First-principles data

We ran r2SCAN+rVV10 on P4_2/mnm germanium dioxide (100) covered by P6/mmm ThNi2(10-10) and found that its shortest distance across is 1.88 Å and its interface dipole is -1.46 eV. When Fd-3m silicon(100) covered by C2/m Ni3Sn4(001) is calculated with r2SCAN+rVV10, the shortest distance across is 2.23 Å and the interface dipole is -0.45 eV. We ran r2SCAN+rVV10 on Pm-3m TmAu(110) on Pnma LaLuO3(001) and found that its shortest distance across is 2.10 Å and its interface dipole is 1.49 eV. We ran r2SCAN+rVV10 on F-43m boron nitride (110) covered by I4/mmm NbPd3(112) and found that its shortest distance across is 2.13 Å and its interface dipole is -0.22 eV. When P-3m1 lanthanum oxide (0001) covered by Fd-3m YRh2(111) is calculated with r2SCAN+rVV10, the shortest distance across is 2.11 Å and the interface dipole is 0.79 eV. We ran r2SCAN+rVV10 on I4_1/amd scandium phosphate (110) covered by Pm-3m Pd3Sn(100) and found that its shortest distance across is 2.21 Å and its interface dipole is 0.19 eV. We ran r2SCAN+rVV10 on P4/mmm CoPt(001) on Pm-3m SrTiO3(100) and found that its shortest distance across is 1.89 Å and its interface dipole is -0.08 eV. We ran r2SCAN+rVV10 on Immm Li2PdO2(011) covered by Pm-3m BaMoO3(111) and found that its shortest distance across is 1.85 Å and its interface dipole is 1.06 eV. When Pca2_1 hafnium oxide (110) covered by I4/mcm copper dialuminide (211) is calculated with r2SCAN+rVV10, the shortest distance across is 1.79 Å and the interface dipole is 1.56 eV. When P-6m2 WN(10-10) on Cmce LaOS(201) is calculated with r2SCAN+rVV10, the shortest distance across is 1.78 Å and the interface dipole is 1.49 eV. When Pca2_1 zirconia(100) covered by I4/m Ti5Se4(100) is calculated with r2SCAN+rVV10, the shortest distance across is 1.88 Å and the interface dipole is -0.59 eV. We ran r2SCAN+rVV10 on P63/mmc MnSb(10-11) on P-3m1 CaZn2P2(0001) and found that its shortest distance across is 2.37 Å and its interface dipole is -0.63 eV. When P-3m1 ThCu2P2(10-11) covered by Cmcm scandium monosilicide (010) is calculated with r2SCAN+rVV10, the shortest distance across is 2.38 Å and the interface dipole is -1.05 eV. When P2/c gadolinium tantalate (010) covered by P6_3/mmc Ti2AlN(0001) is calculated with r2SCAN+rVV10, the shortest distance across is 2.09 Å and the interface dipole is 1.11 eV. When I4mm BST50(110) [perovskite (100)] covered by Pm-3m TaIr3(100) is calculated with r2SCAN+rVV10, the shortest distance across is 2.05 Å and the interface dipole is 0.72 eV. We ran r2SCAN+rVV10 on R-3m barium hexafluorosilicate (11-20) covered by Pm-3m CoGa(110) and found that its shortest distance across is 2.44 Å and its interface dipole is 0.69 eV.